Computed values

When Nb3V3Sb2 (space group Pmm2) is calculated with r²SCAN, the resistivity–mean free path product along the worst axis is 35.1 ×10⁻¹⁶ Ω m².